Formula  System  Functional  Remark  Result
amorphous SiO2 film surface with an areal OH density of 4.1/nm²  reaction Ru(tmm)(CO)3 → Ru(tmm)(CO)2* + CO (Ru(tmm)(CO)3 = tricarbonyl(trimethylenemethane)ruthenium) at a full inhibitor layer of 1,2,4-triazole (bound by triazole + OH* → C2H2N3* + H2O; 3.4 per nm²), less one molecule per cell,, 1.45 nm² cell, gas at 10 Pa  transition-state theory on optB88-vdW//r2SCAN+rVV10  not checked against measurements; one patch of a glass that a learned potential made; the slab has a lower form; with estimated vibrations  common logarithm of the net per-site reaction rate in s⁻¹ at 150 °C, competition from other reactions ignored -14.5; common logarithm of the net per-site reaction rate in s⁻¹ at 250 °C, competition from other reactions ignored -12.1; common logarithm of the net per-site reaction rate in s⁻¹ at 350 °C, competition from other reactions ignored -10.4
gas-phase DEA channel InH2(OH) + e⁻ → InH2⁻ + OH  -  B2GP-PLYP-D3(BJ)//ωB97X-D3(BJ)  not checked against measurements  thermochemical threshold at 0 K 2.61 eV
amorphous In2O3  In atom (neighbours O at 2.07, 2.09, 2.17, 2.18 and 2.30 Å; nearest metal In at 3.14 Å; 5.12 Å from the defect) at an O vacancy holding one H (charge 0; as H on metal; the missing O was bonded to 3 In; nearest metals In at 1.6 Å, In at 2.1 Å, In at 2.4 Å, In at 3.1 Å and In at 3.8 Å)  r2SCAN  not checked against measurements; a learned potential made the glass; this method's Ga and In couplings were 30 to 70% too small in two measured radicals; the isotropic part lacks core polarization; this form is never the stable one in HSE06  isotropic hyperfine constant A_iso of ¹¹⁵In 117 MHz; principal value of A(¹¹⁵In) with the smallest magnitude 114 MHz; second-strongest principal hyperfine coupling to the indium-115 nucleus 115 MHz; largest-magnitude eigenvalue of the In-115 hyperfine matrix 123 MHz
adsorbed CO2 on Si-terminated TaSi2(10-12)  -  detailed balance with unit sticking on r2SCAN+rVV10//rev-vdW-DF2  the same calculation in rev-vdW-DF2 missed its lab check on binding energies; the surface itself rearranges; some starts fell apart, so it may be short-lived  log₁₀ of the desorption rate coefficient in s⁻¹ at 200 °C 8.6; log₁₀ of the desorption rate coefficient in s⁻¹ at 300 °C 10.0; log₁₀ of the desorption rate coefficient in s⁻¹ at 400 °C 11.0